Computed values

At the WC level, CoFe [Pm-3m] shows an energy of formation of -0.03 eV per atom.
According to GW (G0W0@PBE), half-Heusler ZrCoBi has a calculated band gap of 1.19 eV.
At the GGA-PBEsol level, a 2D sheet of ordered In0.5Ga0.5Te shows a mean distance to the nearest neighbour of 2.678 Å, a height between the outermost atoms of 5.290 Å, a lattice constant a of 4.160 Å and a mean distance from the Te site to its 3 nearest neighbours of 2.754 Å.
According to r²SCAN, ZrVS4 [P-6m2] (on the lattice of ZrMoS4) has a largest spin moment on one atom of 1.130 μB.